Calculations on an isolated slab with 8 metal-atom layers built from bulk ferroelectric Pca21 Hf0.5Zr0.5O2 in the (101) orientation (polarization along c, alternating Hf and Zr planes, 1 F⁻ adsorbed on the positive surface and as many O replaced by F on the negative surface per 37 Å² cell) with LDA on r2SCAN+rVV10 geometries (remark: not checked against measurements) yield a surface energy γ (mean of both faces, relative to the crystal and free HF and H2O at 0 K) of 1.20 J/m^2, an excess energy over the bulk monoclinic (P21/c) polymorph and free HF and H2O molecules at 0 K of 388.8 meV per cation, an energy of the parent bulk crystal relative to the bulk monoclinic (P21/c) phase of 43.3 meV per cation, a reaction energy per pair of surface charges added to the bare film, consuming HF and releasing H2O (negative = favorable) of -3.916 eV and a vacuum level difference between the polar faces (positive minus negative) of -0.49 eV.

With r2SCAN on r2SCAN+rVV10 geometries, we obtain for a freestanding (100)-oriented monoclinic HfO2 (P21/c) thin film with a thickness of 4 cation layers (unpassivated) (remark: not checked against measurements) a surface energy γ (mean of both faces) of 1.96 J/m^2, an energy measured from that of the bulk P21/c monoclinic structure of 831.4 meV per cation and an absolute electrostatic potential energy difference between the vacuum regions on either side of the slab of 0.00 eV.

Calculations on a free-standing (101) film of 8 cation layers cut from monoclinic (P21/c) ZrO2 (bare) with one-shot HSE06 on r2SCAN+rVV10 orbitals and geometries (remark: not checked against measurements) yield a surface energy γ (mean of both faces) of 1.57 J/m^2 and an energy measured from that of the bulk P21/c monoclinic structure of 509.8 meV per cation.